Computed values

Within DFT (r2SCAN), DyErCu2O2Se2 (P4mm) (remark: 4f levels left out) is found to have an energy above hull of 14 meV/atom and a density of 8.33 g/cm³. SrAc2H4S2 (#139) was studied in DFT (r2SCAN), where its energy above hull equals 50 meV/atom, its cohesive energy equals 4.10 eV/atom, its density equals 5.86 g/cm³ and its formation energy with spin-orbit coupling equals -1.421 eV/atom.